DFT results

| formula | space group | case | functional | remark | result |
|---|---|---|---|---|---|
| Cu<sub>2</sub>O<sub>4</sub>Si | I-42d | +0.8% biaxial strain in the (001) plane | GGA-PBEsol | doubtful | energy relative to the unstrained structure 0.377 meV/atom; average in-plane stress (σ<sub>xx</sub> + σ<sub>yy</sub>)/2 (tensile > 0) 0.448 GPa |
| AlLu | Pm-3m | - | r²SCAN | without LO-TO splitting | maximum zone-center phonon frequency (no LO-TO splitting) 246 cm^-1 |
| NaCl-type indium monoselenide | - | +2.25% biaxial strain in the (001) plane | vdW-DF3-opt2 | - | lowest optical phonon frequency at Γ (imaginary shown as negative) 62.31 cm^-1 |
| O<sub>6</sub>PSbSr | P312 | - | LAK | - | V/N 12.8 Å³/atom |
| Li<sub>7</sub>Ni | Fm-3m | - | LAK | - | electronic DOS in a window of about ±0.2 eV centered on the Fermi energy 0.414 states/eV per atom |
| Au<sub>3</sub>CaSi | I4mm | - | r²SCAN | - | formation energy -0.55 eV per atom |
| Al<sub>2</sub>In<sub>3</sub>Zr<sub>3</sub> | P-62m | - | LDA (VWN) | - | electronic DOS in a window of about ±0.2 eV centered on the Fermi energy 0.633 states/eV per atom |
| BiCdLi<sub>2</sub>MgSb | Pmm2 | - | r2SCAN+SOC | - | reciprocal of the direction-averaged inverse hole effective mass 0.082 m₀ |